Task: estimate the DFT (LDA) result for Hf4MgN2S (space group P-6m2, no. 187).
Answer: mean density of states in a window of roughly ±0.2 eV centred on EF 0.384 states/eV per atom